Calculated properties

Q: What does HSE06 on r2SCAN geometries give for an H on metal at an O vacancy holding one H (charge +1) in amorphous phase of InGaZnO4 (3 K/ps quench) (remark: such values missed their lab check, which had only other elements; a learned potential made the glass; some sites include a lasting rearrangement of the glass)?
A: The mean magnitude of the ²H quadrupolar coupling constant C_Q over 24 sites is 0.059 MHz, the minimum magnitude of the ²H quadrupolar coupling constant C_Q over 24 sites is 0.029 MHz, the max. absolute ²H QCC (C_Q, 24 sites) is 0.102 MHz and the ²H NQCC (C_Q) magnitude scatter (1σ, N = 24 sites) is 0.018 MHz.